DFT results

gaseous SbBr2(NH2)⁻, doublet, anion of: amidodibromoantimony | ωB97X-D3(BJ) | distance from the antimony centre to a ligand bromine atom: 2.754 Å | interatomic distance d(Sb-N): 2.025 Å | ∠Br–Sb–Br: 168 deg | smallest angle between Sb–Br and Sb–N bonds at the same Sb atom: 84 deg | max. bond angle Br-Sb-N: 85 deg